A surface Si atom (bonded to 3 Si, and to Si of the adsorbate; 1.9 Å below the adsorbate-free surface's top heavy atom) beside reacted Si2H6 (split into SiH3 (on Si) and ClH3Si (with Cl from the slab, with no bond to the surface)) on Cl-terminated Si(111) (one Cl per top-layer Si atom) (coverage 0.87 × 10¹⁴ cm⁻²) was studied in HSE06 ΔSCF on r²SCAN+rVV10 geometries (remark: its lab check passed, but had no case like this; other products may be lower), where its Si 2p3/2 BE (vs. E_vac of the adsorbate-free surface, one-point calibration to experiment) equals 105.13 eV and its silicon 2p3/2 core-electron binding energy shift (ΔCEBE) from the same level in the substrate equals -0.10 eV.